{"formula": "tantalum tin platinum selenide TaSn2Pt2Se10", "sg": "P-3m1", "case": "+0.8% uniaxial deformation along [1-100]", "xc": "rVV10", "density of states within about 0.4 eV of the Fermi level [states/eV per atom]": 0.297, "energy relative to the unstrained cell [meV/atom]": 0.445, "uniaxial stress, positive in tension [GPa]": 0.724}
{"formula": "indium gallium selenide InGa2Se4", "sg": "Pm", "xc": "r²SCAN+D3(BJ)", "density of states within about 0.4 eV of the Fermi level [states/eV per atom]": 0.164}
{"formula": "SrCaPdNiAs4", "sg": "P1", "case": "+0.5% uniaxial deformation along [100]", "xc": "r²SCAN", "density of states within about 0.4 eV of the Fermi level [states/eV per atom]": 0.367, "energy relative to the unstrained cell [meV/atom]": 0.075, "uniaxial stress, positive in tension [GPa]": 0.276}
{"formula": "SnPbGe3Si", "sg": "Cm", "case": "Cm order with 71% unlike pairs", "xc": "r²SCAN", "density of states within about 0.4 eV of the Fermi level [states/eV per atom]": 0.061}